Computed values

| formula | symmetry | case | method | remark | result |
|---|---|---|---|---|---|
| Cl on O's site in amorphous In-Ga oxide (In:Ga = 2:1) | - | at an O site originally bonded to Ga at 1.85 Å, In at 2.17 Å, In at 2.18 Å, Ga at 2.23 Å | HISS | a learned potential made the glass; not checked against measurements; one site in one model | ΔE_rxn of O vacancy filling (½Cl₂ reference, charge 0 → +1, E_F = E_C, negative when favored) -1.88 eV; ΔE_rxn of O vacancy filling (½Cl₂ reference, charge +2 → +1, E_F = E_C, negative when favored) -1.96 eV |
| O-covered Ru(0001) at a coverage of 5.3 O atoms/nm², starting from the clean surface | - | 0.76 nm² surface cell | r²SCAN+rVV10 | - | average Bader charge, before surface modification, on surface Ru atoms that receive 1 added O -0.06 e; average Bader charge on surface Ru atoms with 1 added O, after surface modification 0.26 e; starting mean length of the surviving Ru–Ru back bonds at surface Ru to which 1 added O will be bonded 2.656 Å; average length of the unbroken Ru–Ru back bonds after surface modification, for surface Ru atoms with 1 added O attached 2.668 Å |
| amorphous InGaZnO_x (In/Ga/Zn molar ratio 5/1/3) | - | In atom (with a share of the trapped electrons; neighbours O at 2.12, 2.33 and 2.40 Å; H at 2.43 Å; nearest metal In at 2.84 Å; 1.89 Å from the defect) at an O vacancy holding one H (charge -1; as H on metal; the missing O was bonded to 3 In and 1 Zn; nearest metals In at 1.9 Å, Zn at 2.3 Å, In at 2.3 Å, In at 2.5 Å and In at 3.7 Å) | HSE06 on r²SCAN geometries | such values missed their lab check, which had only other elements; a learned potential made the glass; it may ionize in a larger cell; metals trap two of the electrons, and in HSE06 such forms are almost never as stable as charge +1 | C_Q(¹¹⁵In) -439 MHz; EFG asymmetry parameter η 0.55 |
| gaseous LuH3⁻ | - | doublet, anion of: lutetium trihydride | ωB97X-D3(BJ) | - | vibrational wavenumber in the harmonic approximation (mode 1 out of 6, lowest first) 486 1/cm; vibrational wavenumber in the harmonic approximation (mode 2 out of 6, lowest first) 495 1/cm; vibrational wavenumber in the harmonic approximation (mode 3 out of 6, lowest first) 496 1/cm; vibrational wavenumber in the harmonic approximation (mode 4 out of 6, lowest first) 1322 1/cm; vibrational wavenumber in the harmonic approximation (mode 5 out of 6, lowest first) 1326 1/cm; vibrational wavenumber in the harmonic approximation (mode 6 out of 6, lowest first) 1391 1/cm |
| N on O's site in amorphous In-Ga-Zn oxide (In:Ga:Zn = 3:1:1) | - | at an O site originally bonded to Zn at 1.96 Å, Zn at 2.06 Å, In at 2.08 Å, Zn at 2.14 Å | HISS | a learned potential made the glass; not checked against measurements, and a related check on crystals missed; one site in one model | ΔE_rxn of O vacancy filling (½N₂ reference, charge 0 → -1, E_F = E_C, negative when favored) 0.59 eV; ΔE_rxn of O vacancy filling (½N₂ reference, charge +2 → -1, E_F = E_C, negative when favored) 0.22 eV |
| GaP | F-43m | substitutional Zr on the Ga sublattice at an anti-phase boundary on (110), with an in-plane translation away from the ideal structure, q = +1 | r²SCAN (VASP) | not checked against measurements; the reference site may not be converged | segregation energy at the site closest to the fault plane (negative = bound) 0.577 eV; E_seg at the most stable site near the fault, negative for binding -0.138 eV |
| the gas-phase dissociative ionization e⁻ + IrO(OH)2 → IrO(OH)⁺ + OH + 2 e⁻ | - | - | B2GP-PLYP-D3(BJ)//ωB97X-D3(BJ) | not checked against measurements | thermochemical onset at 0 K 12.51 eV |
| W | Im-3m | N trapped at a vacancy, N next to 5 W | r2SCAN | rough, from a coarse k-mesh | relaxation volume -3.5 Å3 |
| wurtzite AlN | - | C_{N}-V_{N}, charge +1, spin 1/2, about Cs symmetry, nucleus: N with 4 Al at 1.89 to 1.92 Å, 3.7 Å from the atom with the most spin | PBEsol on HSE06 geometries | - | a_iso(¹⁴N) 5.38 MHz; ¹⁴N anisotropic hyperfine constant b (A∥ = a + 2b) 1.64 MHz; ¹⁴N nuclear quadrupole coupling constant 0.59 MHz; N↑ − N↓ in the atom's Voronoi cell 0.034 electrons |
| NiAl(001)/KNbO₃(001)/NiAl(001) capacitor (P4mm film, Ni-terminated electrodes) under short-circuit boundary conditions | - | film: 17 cation layers, termination: KO, electrodes: NiAl (CsCl prototype) strained to the film, model: abrupt single-domain, layer order: interface to interface in the direction of P | r²SCAN+rVV10 | not checked against measurements | average cation Bader charge in cation layer 13 0.83 e; average cation Bader charge in cation layer 14 2.86 e; average cation Bader charge in cation layer 15 0.83 e; average cation Bader charge in cation layer 16 2.83 e; average cation Bader charge in cation layer 17 0.78 e |
| a-SiO₂ (4.1 OH/nm²) | - | etch step (*O)3SiF + HBr(g) → (*O)2SiBrF + *OH (HBr breaking the Si-O back bond), 1.45 nm² slab cell, reaction at the Si with starting bonds of 1.56 Å to F and 1.61, 1.62 and 1.63 Å to O, of which the 1.63 Å one is cleaved | transition-state theory on rev-vdW-DF2//r²SCAN+rVV10 | r2SCAN+rVV10 missed its lab check on barriers; one patch of a glass that a learned potential made; one site of one small amorphous model; the surface is metastable, as it has a lower form | log10 of the reaction rate per free site in s⁻¹ from the gas phase at 1 Torr and 25 °C -11.0; log10 of the reaction rate per free site in s⁻¹ from the gas phase at 1 Torr and 250 °C -5.3; log10 of the reaction rate per free site in s⁻¹ from the gas phase at 1 Torr and 600 °C -2.1; log base 10 of the per-second reaction rate constant of the adsorbed species at 25 °C -9.7; log base 10 of the per-second reaction rate constant of the adsorbed species at 250 °C -0.5; log base 10 of the per-second reaction rate constant of the adsorbed species at 600 °C 4.3 |
| the gas-phase dissociation ZnH(SiH3)⁻ → ZnH + SiH3⁻ | - | - | ωB97M-V//ωB97X-D3(BJ) | not checked against measurements | ΔE of dissociation at 0 K 1.57 eV |
| V_O defect in the interface region of Al₂O₃ on Si(001) | - | depth 2.8 Å in a-Al₂O₃ from interface 1, top Si(001) face/Al₂O₃, site bound to 3 Al | HSE06 | one site in one model; shallow levels aren't counted; a nearby site is lower; a lower state of another sort isn't counted; a lower structure may be missing | stable defect charge at E_F − E_V = 0, with E_V that of Si 2 e; q(E_F = E_C), Si 0.00 e |
| surface step SiH₄* + Cl* → SiH₃* + HCl* on an Mo(110) slab carrying 8.9 preadsorbed Cl atoms per nm² | - | surface cell area 1.12 nm² | r²SCAN+rVV10//rev-vdW-DF2 | the same calculation in rev-vdW-DF2 missed its lab check on clean surfaces' barriers; the layer rearranges into a higher form than its reference, and a lower one may exist; a lower path, on which other bonds change too, may exist; only an estimate, as no saddle converged | activation energy of the reverse reaction from the separately adsorbed products 1.20 eV |
| a-Al₂O₃ (7.2 OH/nm²) | - | reaction [C6H6N]* + MoCl5 → Cl* + [C6H6N]MoCl4 at a full inhibitor layer of aniline (bound by aniline + OH* → C6H6N* + H2O; 4.5 per nm²), 1.11 nm² surface unit cell, gas-phase pressure of 10 Pa | transition-state theory on r²SCAN+rVV10 | not checked against measurements; a higher saddle may lie on the way; from a constrained structure, not a true saddle; one patch of a glass that a learned potential made; the constraint may raise the top; the slab has a lower form; with estimated vibrations | log10 of the net turnover frequency in s⁻¹ at 250 °C, neglecting competing reactions -20.1; log10 of the net turnover frequency in s⁻¹ at 400 °C, neglecting competing reactions -16.1; log10 of the net turnover frequency in s⁻¹ at 550 °C, neglecting competing reactions -13.6 |
| ferroelectric Pca2_1 Hf₀.₅Zr₀.₅O₂(111) film sandwiched between Ru(0001) electrodes under short-circuit conditions | - | 6 cation planes thick, ordered alloy, hcp Ru strained to fit the film, abrupt single-domain model, polarization counted from cubic fluorite, polarized from bottom to top, with one O vacancy just above cation plane 4 from the bottom (by its place in the cubic fluorite), on a site that is fourfold in the bulk, one per 45 Å², neutral cell, planes counted from the interface that the polarization points away from | r²SCAN+rVV10 | not checked against measurements | N(E_F) in cation plane 1 0.092 per eV per cation; N(E_F) in cation plane 2 0.0061 per eV per cation; N(E_F) in cation plane 3 0.023 per eV per cation; N(E_F) in cation plane 4 0.29 per eV per cation; N(E_F) in cation plane 5 0.11 per eV per cation; N(E_F) in cation plane 6 0.13 per eV per cation |
| surface reaction Ta(NH₂)F(ads) → Ta(HF)(NH)(ads) on N-terminated ε-TaN(10-11) | - | - | RPBE//rev-vdW-DF2 | this method puts whole depositions too far uphill | reaction energy relative to isolated adsorbed species, without coadsorbate interactions 2.20 eV |
| low-density amorphous structure of InGaZnO₄ at 5.24 grams per cubic centimetre | - | O atom (bonded to 2 Ga and 1 Zn at 1.83 to 1.97 Å), quenched structure 5, no defects | HSE06 on r²SCAN geometries | such values missed their lab check; a learned potential made the glass | nuclear quadrupole coupling constant C_Q of ¹⁷O 4.90 MHz |
| amorphous In-Ga-Zn oxide (In:Ga:Zn = 2:1:1) | - | 18 Ga atoms, defect-free, quenched sample 3 | r2SCAN | not checked against measurements; a learned potential made the glass | SD over atoms of the Ga 1s chemical shift (initial state) 0.24 eV; lowest initial-state Ga 1s BE shift relative to the site average -0.39 eV; most positive initial-state Ga 1s chemical shift from the average binding energy of these gallium atoms 0.47 eV |
| (1,5-cyclooctadiene)(ethylcyclopentadienyl)iridium adsorbed on bare Cu(111) | - | 0.67 intact molecules per nm² | vdW-DF2 | the same calculation in r2SCAN+rVV10 missed its lab check | adsorption energy, defined as E(adsorbate/surface) − E(surface) − E(free adsorbate) -0.75 eV |
| Pd₂Al₃ | P-3m1 | complex of one Al atom on an Pd site and one Pd vacancy | PBEsol | not checked against measurements | pairing energy (Pd vacancy and Al on Pd's site, positive = bound) 0.21 eV |
| amorphous Ga₂O₃ | - | O atom (of those within 4 Å) whose 1s level changes most at an O vacancy holding one H (charge +1) | r²SCAN ΔSCF | not checked against measurements; a learned potential made the glass; without the cell's charged background, about 0.2 eV higher per unit of positive charge; some sites include a lasting rearrangement of the glass | average O 1s binding energy shift of 12 sites with respect to the O average in the defect-free film 0.38 eV; minimum ΔE_B(O 1s) over 12 sites, referenced to the mean for O in the defect-free film -1.04 eV; O 1s BE shift vs. the defect-free film's O mean (highest of 12 sites) 1.18 eV |
| amorphous InGaO_x (In/Ga = 3/1) | - | O atom (bonded to 2 In and 1 Ga; 2.76 Å from the defect) at an O vacancy holding one H (charge +1; as H on metal; the missing O was bonded to 2 In and 2 Ga; nearest metals Ga at 2.0 Å, In at 2.1 Å, Ga at 2.3 Å, In at 2.7 Å and Ga at 3.3 Å) | LAK on r²SCAN geometries | such values missed their lab check; a learned potential made the glass | nuclear quadrupole coupling constant C_Q of ¹⁷O 4.52 MHz |
| aminated monoclinic HfO2(001), with 3.8 bridging NH2 and 3.8 bridging OH per nm², after adsorbing 5.7 HCl per nm² | - | 1.05 nm² cell | RPBE//r²SCAN+rVV10 | a rebuilt layer, which a real surface needn't reach; the starting surface has a lower form | ΔE_vac vs. the unmodified surface (referenced to the potential deep in the slab) 0.87 eV |